First-principles data

Q: What does DFT-LDA give for Co6Ag (P-3m1, trigonal)?
A: The near-Fermi-level density of states (DOS, window half-width ≈ 0.4 eV) is 1.006 states/eV per atom, the DOS spin polarization near EF is -38.35 % and the maximum site-projected spin moment is 1.621 μB.